| Formula | Symmetry | System | Functional | Result |
|---|---|---|---|---|
| BiO6PbPt | P312 | - | DFT (PBEsol) | N(E) within ~0.2 eV of E_F 0.360 states/eV per atom |
| Rh2Ru7 | P-31m | - | r2SCAN meta-GGA | N(E) within ~0.2 eV of E_F 0.978 states/eV per atom |
| HfPdTiW | P4mm | - | AM05+SOC | N(E) within ~0.2 eV of E_F 0.717 states/eV per atom; mean Fermi speed 3.700 10⁵ m/s |
| AgGa3La2 | P3m1 | - | PBEsol+SOC | N(E) within ~0.2 eV of E_F 0.306 states/eV per atom |
| zinc-blende CoN | - | - | HISS | N(E) within ~0.2 eV of E_F 0.613 states/eV per atom; mean Fermi speed 5.688 10⁵ m/s |
| NiB | Cmcm | -4.5% uniaxial strain along [010], other dimensions held | HSE06 hybrid DFT | N(E) within ~0.2 eV of E_F 0.179 states/eV per atom; mean Fermi speed 6.690 10⁵ m/s; strain energy E_s 28.30 meV per atom; uniaxial stress σ (positive in tension) -27.64 GPa |
| CuScSn | P6_3mc | on the lattice of ScPtSn | HSE06 hybrid DFT | N(E) within ~0.2 eV of E_F 0.130 states/eV per atom |
| As2Ge2NbZr | P4mm | - | optB88-vdW | N(E) within ~0.2 eV of E_F 0.292 states/eV per atom |
| Al2C | P-3m1 | - | MS0 | N(E) within ~0.2 eV of E_F 0.298 states/eV per atom |
| NNi3 | P6_322 | -1.2% biaxial strain in the (10-10) plane | r2SCAN+rVV10 | N(E) within ~0.2 eV of E_F 0.544 states/eV per atom; strain energy E_s 2.711 meV per atom; average in-plane stress (tensile positive) -3.907 GPa |
| Au2NiZn | P4mm | - | r2SCAN-L | N(E) within ~0.2 eV of E_F 0.421 states/eV per atom; mean Fermi speed 6.966 10⁵ m/s |
| Mn4RuTa | F-43m | -1% biaxial strain in the (111) plane | HSE06 hybrid DFT | N(E) within ~0.2 eV of E_F 0.469 states/eV per atom; strain energy E_s 3.949 meV per atom; average in-plane stress (tensile positive) -5.301 GPa |